Simulation summary

amorphous SiO2 surface with 4.1 OH groups per nm², band of the symmetric N-C stretch of CH3 bonded to N (mixed with the rock of CH3 bonded to N; one mode per cell) at the reacting site after the step O-H* + O-Hf(C5H5)(NMe2)2* → (O)2Hf(C5H5)(NMe2)* + HNMe2 (earlier: HfCp(NMe2)3 binds at O-H and loses NMe2 as HNMe2), 1.5 nm² cell; r2SCAN+rVV10 (remark: not checked against measurements; one small patch, and a learned potential made the glass; the product may have lower forms); infrared intensity (per cell, field normal to the surface): 23 km/mol
elementary step cyclo[C(CHC)CH(O)CHCHCHCH]* → cyclo[C(CHC)CH(O)CCHCHCH]* + H* on the Ru(10-15) surface; harmonic transition-state theory on rev-vdW-DF2 (remark: this method missed its lab check on barriers); log10 of the forward rate constant in s⁻¹ (200 °C): -2.3; log10 of the forward rate constant in s⁻¹ (300 °C): 0.4; log10 of the forward rate constant in s⁻¹ (400 °C): 2.3; log10 of the backward rate constant in s⁻¹ (300 °C, per site at unit coverages): 3.5